Simulation summary

Within HSE06, Si on In's site next to a vacancy of P in zinc-blende InP (F-43m) (charge +1, spin 1/2, about Cs symmetry, nucleus: P with 1 Si at 2.28 Å and 3 In at 2.61 to 2.62 Å, 2.28 Å from the atom with the most spin, mean of 3 alike) (remark: the isotropic part lacks core polarization) is found to have a principal ³¹P hyperfine value (smallest in size) of 45.6 MHz, a principal ³¹P hyperfine value (middle in size) of 50.6 MHz and a principal ³¹P hyperfine value (largest in size) of 103 MHz.
Gold replacing gallium (AuGa) in GaP (charge +1, spin 3/2, about Td symmetry, nucleus: P with 4 Ga at 2.36 to 2.37 Å, 5.95 Å from the atom with the most spin, mean of 12 alike) was studied in HSE06 (remark: the ground state is unsure; the isotropic part lacks core polarization), where its principal ³¹P hyperfine value (smallest in size) equals 4.92 MHz, its principal ³¹P hyperfine value (middle in size) equals 5.00 MHz and its principal ³¹P hyperfine value (largest in size) equals 21.3 MHz.